DFT results

1. hexagonal Fe3Zr2Ge (No. 194): r2SCAN, from the optical spectrum plasma frequency of the Drude term 2.71 eV
2. tetragonal BeHgTe2 (No. 122): full matrix elements in PBEsol, on HSE06's bands electron mobility calculated with full electron–phonon matrix elements 530 cm2/V·s
3. rhombohedral ZrP2Se6 (No. 146): r2SCAN+rVV10 rigidity modulus 13 GPa, Young's modulus E 30 GPa
4. tetragonal ordered Mg0.25Cd0.25Zn0.5Te(102) slab (No. 121): r2SCAN surface energy per unit area 0.31 J/m^2
5. rhombohedral YLi4As2 (No. 166): r2SCAN rigidity modulus 46 GPa, Young's modulus E 107 GPa
6. TlPb (P4/mmm): r2SCAN bulk modulus 38 GPa
7. monoclinic Na2AlSnP3O12(010) slab (No. 9): r2SCAN surface energy per unit area 1.19 J/m^2
8. tetragonal Pt2YB2C (No. 139): the bands' velocities (r2SCAN, with PBEsol's spin-orbit correction) plasma frequency (r2SCAN, with any SOC correction) 4.84 eV
9. monoclinic DySb3S6 (No. 11): HSE06 (remark: 4f levels left out) computed electronic band gap 1.52 eV
10. tetragonal Ti3Gd2Na2O10 (No. 139): HSE06, on the structure from r2SCAN+U, of the electrons alone, at long wavelengths birefringence Δn 0.113, real part of the refractive index 2.068
11. hexagonal Mn3TaHf2 (No. 194): r2SCAN cell volume per atom 16.7 Å³/atom
12. Pd3AgBi (P21/m), (011) surface: r2SCAN+rVV10 surface energy per unit area 1.34 J/m^2
13. Ruddlesden-Popper SnBa2O4 (No. 139): r2SCANh (remark: without LO-TO splitting) maximum zone-center phonon frequency (no LO-TO splitting) 617 cm^-1
14. rhombohedral Al2C3N6(10-11) slab (No. 167): r2SCAN surface energy per unit area 0.67 J/m^2
15. Y3C5 (P4/mmm), (110) surface: r2SCAN surface energy per unit area 1.21 J/m^2
16. PbSb2O6-type SrSb2O6 (No. 162): r2SCAN D_calc 5.42 g/cm^3, energy above the convex hull of competing phases -104 meV/atom, cohesive energy (E_coh) 4.74 eV/atom
17. orthorhombic Fe4Mn(015) slab (No. 69): r2SCAN work function Φ 3.74 eV
18. orthorhombic ordered ZrSn0.5Si1.5 (No. 20): r2SCAN magnetic moment per atom 0.00 μ_B/atom
19. rhombohedral Sb2TeBr (No. 166): r2SCAN+rVV10 D_calc 5.64 g/cm^3, energy above the convex hull of competing phases 25 meV/atom, cohesive energy (E_coh) 2.66 eV/atom
20. trigonal ZnMg2As2 (No. 156): derived from AMSET without the carriers' screening of phonons (r2SCAN's bands fitted to HSE06's, with spin-orbit coupling), and from the phonons' Boltzmann equation (r2SCAN+rVV10) maximum n-type thermoelectric figure of merit at 900 K (κ_L scaled from 300 K) 1.625
21. CuTi2O2(PO4)2 (P21/c): r2SCAN+U (remark: the magnetic order is undecided) magnetic moment per atom 0.00 μ_B/atom
22. Zr3SiC (Cmcm): r2SCAN ΔH_f -0.88 eV/atom
23. YMg2Au3 (P-3m1), (10-13) surface: r2SCAN surface energy per unit area 1.01 J/m^2
24. cubic Ga2In6PtO8 (No. 225): r2SCAN computed E_g (direct) 1.01 eV
25. trigonal GaCo4Fe (No. 156): r2SCAN, harmonic lowest Γ-point optical phonon frequency (r2SCAN, negative if imaginary) 166 cm^-1, highest zone-centre mode frequency from r²SCAN, neglecting LO–TO splitting 283 cm^-1, minimum r2SCAN phonon frequency at cell-doubling zone-boundary points (negative if imaginary) 94 cm^-1, frequency of the most unstable phonon mode from r2SCAN (negative, or 0 if all modes are stable) 0 cm^-1, highest frequency in the r²SCAN phonon dispersion 301 cm^-1, r²SCAN mean phonon frequency 206 cm^-1
26. orthorhombic InScS3 (No. 36): r2SCAN D_calc 3.53 g/cm^3, energy above the convex hull of competing phases 45 meV/atom, cohesive energy (E_coh) 4.49 eV/atom
27. tetragonal In2SeS2 (No. 109): AMSET (on r2SCAN's bands) μ_e in the photodiode 70.8 cm2/V·s, μ_p in the photodiode 2.7 cm2/V·s
28. orthorhombic Zn2GeO4 (No. 62): HSE06 magnetic moment per atom 0.00 μ_B/atom
29. orthorhombic SnHfO4 (No. 51), bands: hse06, direction: fastest, kelvin: 300, field: 300, length: 50: ensemble Monte Carlo (on r2SCAN's valleys corrected by HSE06) average electron velocity over the first 50 nm at 300 kV/cm 1.59 10⁷ cm/s, longitudinal electron mobility (∥ E, Monte Carlo) 190 cm2/V·s
30. triclinic ordered GeSe0.875S0.125 (No. 2): r2SCAN+rVV10 bulk modulus 29 GPa
31. tetragonal Ga2SiS (No. 122): r2SCANh ΔH_f -0.35 eV/atom
32. pyrochlore Hf2Y2O7: HSE06 computed electronic band gap 4.80 eV